Simulation summary

At the PBEsol ΔSCF on r2SCAN+rVV10 geometries level, a surface Co atom (bonded to 9 Co, and to C and Al of the adsorbate; 0.1 Å above the adsorbate-free surface's top heavy atom) beside intact adsorbed AlMe2Cl on bare Co(0001) (coverage 1.19 per nm²) (remark: its lab check passed, but had no case like this; partly dissociated, with a bond stretched by over 18%; at best metastable, as a reacted form is lower; about the mean of a spin-split line) shows a Co 2p3/2 chemical shift referenced to the substrate's own Co 2p3/2 line of -0.03 eV.